Simulation summary

formula	space group	method	resistivity at 300 K of a square wire 8 nm wide in r2SCAN [μΩ cm]
SrIr2GeSi	I4mm	r2SCAN meta-GGA	26.7